1. α-cristobalite SiO2(101) surface with 4.9 single silanol groups per nm², band of the Si-O stretch of O bonded to Hf and Si (mixed with the Hf-O stretch of O bonded to Hf and Si; one mode per cell) at the reacting site before the step O-HfCl3* + MeOH → O-HfCl2(OMe)* + HCl (earlier: HfCl4 binds at O-H and loses Cl as HCl), 1.6 nm² cell: r2SCAN+rVV10 average length of the stretching bonds 1.620 Å, Cartesian interatomic force constant along the bond 23.5 eV/Å², contribution of the assigned motion to the band 54 %